DFT results

Within DFT (r2SCAN), Y₂RhIrAl₄ [Amm2] (remark: metallic, and in good metals electrons carry most of the heat) is found to have a Pugh ratio (K/G) of 2.14, a P-wave velocity VP of 5.00 km/s, a transverse speed of sound of 2.68 km/s, a mean sound speed of 3.00 km/s, a Debye temperature of 335 K and a κ_min of 0.81 W m-1 K-1. Y6CO3N2 [C2/m] was studied in DFT (r2SCAN) (remark: metallic, and in good metals electrons carry most of the heat), where its Pugh ratio (K/G) equals 1.43, its P-wave velocity VP equals 7.15 km/s, its transverse speed of sound equals 4.30 km/s, its mean sound speed equals 4.76 km/s, its Debye temperature equals 580 K and its κ_min equals 1.5 W m-1 K-1. Within DFT (r2SCAN), Ni₆ZnIn [P4/mmm] (remark: metallic, and in good metals electrons carry most of the heat) is found to have a Pugh ratio (K/G) of 2.46, a P-wave velocity VP of 5.49 km/s, a transverse speed of sound of 2.82 km/s, a mean sound speed of 3.16 km/s, a Debye temperature of 412 K and a κ_min of 1.2 W m-1 K-1. Within DFT (r2SCAN), barium tungstate-II is found to have a Pugh ratio (K/G) of 2.02, a P-wave velocity VP of 3.91 km/s, a transverse speed of sound of 2.13 km/s, a mean sound speed of 2.38 km/s, a Debye temperature of 288 K and a κ_min of 0.75 W m-1 K-1. TiTaCo₂Ir₂Zn₂ [P4̄m2] was studied in DFT (r2SCAN) (remark: metallic, and in good metals electrons carry most of the heat), where its Pugh ratio (K/G) equals 2.80, its P-wave velocity VP equals 4.91 km/s, its transverse speed of sound equals 2.41 km/s, its mean sound speed equals 2.71 km/s, its Debye temperature equals 337 K and its κ_min equals 0.95 W m-1 K-1. Ba₂Mg₂Al₁₅ [R3̄m] was studied in DFT (r2SCAN) (remark: metallic, and in good metals electrons carry most of the heat), where its Pugh ratio (K/G) equals 1.79, its P-wave velocity VP equals 5.78 km/s, its transverse speed of sound equals 3.27 km/s, its mean sound speed equals 3.64 km/s, its Debye temperature equals 399 K and its κ_min equals 0.93 W m-1 K-1. Hf₃Nb₃Al₂ [Pmmm] was studied in DFT (r2SCAN) (remark: metallic, and in good metals electrons carry most of the heat), where its Pugh ratio (K/G) equals 2.38, its P-wave velocity VP equals 4.70 km/s, its transverse speed of sound equals 2.44 km/s, its mean sound speed equals 2.73 km/s, its Debye temperature equals 306 K and its κ_min equals 0.76 W m-1 K-1. Within r2SCAN+rVV10, C₁₀H₁₃NOS [P1̄] is found to have a Pugh ratio (K/G) of 2.20, a P-wave velocity VP of 3.66 km/s, a transverse speed of sound of 1.95 km/s, a mean sound speed of 2.17 km/s, a Debye temperature of 308 K and a κ_min of 0.95 W m-1 K-1. Within DFT (r2SCAN), Sr3NF3 [Pm-3m] is found to have a Pugh ratio (K/G) of 1.54, a P-wave velocity VP of 5.44 km/s, a transverse speed of sound of 3.21 km/s, a mean sound speed of 3.56 km/s, a Debye temperature of 394 K and a κ_min of 0.91 W m-1 K-1. Within DFT (r2SCAN), YIr₆Si₄ [P6̄m2] (remark: metallic, and in good metals electrons carry most of the heat) is found to have a Pugh ratio (K/G) of 2.24, a P-wave velocity VP of 5.45 km/s, a transverse speed of sound of 2.89 km/s, a mean sound speed of 3.23 km/s, a Debye temperature of 392 K and a κ_min of 1.0 W m-1 K-1. Within DFT (r2SCAN), LaSc₃Zn₄ [P4/mmm] (remark: metallic, and in good metals electrons carry most of the heat) is found to have a Pugh ratio (K/G) of 2.00, a P-wave velocity VP of 4.60 km/s, a transverse speed of sound of 2.52 km/s, a mean sound speed of 2.81 km/s, a Debye temperature of 305 K and a κ_min of 0.72 W m-1 K-1. Within DFT (r2SCAN), Sr₂Ga₂S₅ [Pbca] is found to have a Pugh ratio (K/G) of 1.75, a P-wave velocity VP of 4.57 km/s, a transverse speed of sound of 2.60 km/s, a mean sound speed of 2.89 km/s, a Debye temperature of 300 K and a κ_min of 0.66 W m-1 K-1. C12H12N4O3 [P-1] was studied in r2SCAN+rVV10, where its Pugh ratio (K/G) equals 2.58, its P-wave velocity VP equals 4.00 km/s, its transverse speed of sound equals 2.02 km/s, its mean sound speed equals 2.27 km/s, its Debye temperature equals 326 K and its κ_min equals 1.0 W m-1 K-1. Within DFT (r2SCAN), Y₂Fe₃CoSi₄ [P4̄m2] (remark: metallic, and in good metals electrons carry most of the heat) is found to have a Pugh ratio (K/G) of 1.53, a P-wave velocity VP of 6.41 km/s, a transverse speed of sound of 3.79 km/s, a mean sound speed of 4.20 km/s, a Debye temperature of 506 K and a κ_min of 1.3 W m-1 K-1. Within r2SCAN+rVV10, BiSb₃ [R3̄m] is found to have a Pugh ratio (K/G) of 1.64, a P-wave velocity VP of 3.02 km/s, a transverse speed of sound of 1.75 km/s, a mean sound speed of 1.94 km/s, a Debye temperature of 182 K and a κ_min of 0.36 W m-1 K-1. Within r2SCAN+rVV10, C₈H₁₀Br₂Cl₄N₆O₂Pd [P1̄] is found to have a Pugh ratio (K/G) of 2.37, a P-wave velocity VP of 3.33 km/s, a transverse speed of sound of 1.73 km/s, a mean sound speed of 1.94 km/s, a Debye temperature of 244 K and a κ_min of 0.68 W m-1 K-1. Within DFT (r2SCAN), Sc4NiAl3 [P4/mmm] (remark: metallic, and in good metals electrons carry most of the heat) is found to have a Pugh ratio (K/G) of 2.06, a P-wave velocity VP of 6.34 km/s, a transverse speed of sound of 3.44 km/s, a mean sound speed of 3.84 km/s, a Debye temperature of 434 K and a κ_min of 1.1 W m-1 K-1. YbMgPd [Pnma] was studied in DFT (r2SCAN) (remark: metallic, and in good metals electrons carry most of the heat), where its Pugh ratio (K/G) equals 2.42, its P-wave velocity VP equals 3.56 km/s, its transverse speed of sound equals 1.84 km/s, its mean sound speed equals 2.06 km/s, its Debye temperature equals 220 K and its κ_min equals 0.52 W m-1 K-1. Within DFT (r2SCAN), VP₄ (vanadium tetraphosphide) [C2/c] is found to have a Pugh ratio (K/G) of 1.34, a P-wave velocity VP of 6.86 km/s, a transverse speed of sound of 4.19 km/s, a mean sound speed of 4.63 km/s, a Debye temperature of 541 K and a κ_min of 1.3 W m-1 K-1. Within DFT (r2SCAN), La₂RuPt₃Ga₄ [P4̄m2] (remark: metallic, and in good metals electrons carry most of the heat) is found to have a Pugh ratio (K/G) of 3.50, a P-wave velocity VP of 4.10 km/s, a transverse speed of sound of 1.87 km/s, a mean sound speed of 2.10 km/s, a Debye temperature of 234 K and a κ_min of 0.61 W m-1 K-1. Cu₂MgO₄ [Cmcm] was studied in DFT (r2SCAN), where its Pugh ratio (K/G) equals 2.13, its P-wave velocity VP equals 7.36 km/s, its transverse speed of sound equals 3.96 km/s, its mean sound speed equals 4.42 km/s, its Debye temperature equals 629 K and its κ_min equals 1.9 W m-1 K-1. La₃NiFeS₇ [P6₃] was studied in DFT (r2SCAN), where its Pugh ratio (K/G) equals 2.22, its P-wave velocity VP equals 4.35 km/s, its transverse speed of sound equals 2.31 km/s, its mean sound speed equals 2.58 km/s, its Debye temperature equals 272 K and its κ_min equals 0.63 W m-1 K-1. Cu₂MgSe₂ [Pnnm] was studied in DFT (r2SCAN), where its Pugh ratio (K/G) equals 2.49, its P-wave velocity VP equals 4.57 km/s, its transverse speed of sound equals 2.34 km/s, its mean sound speed equals 2.62 km/s, its Debye temperature equals 297 K and its κ_min equals 0.75 W m-1 K-1. Within DFT (r2SCAN), V₃FeAs₄ [Pm] (remark: metallic, and in good metals electrons carry most of the heat) is found to have a Pugh ratio (K/G) of 1.48, a P-wave velocity VP of 5.31 km/s, a transverse speed of sound of 3.16 km/s, a mean sound speed of 3.50 km/s, a Debye temperature of 414 K and a κ_min of 1.0 W m-1 K-1.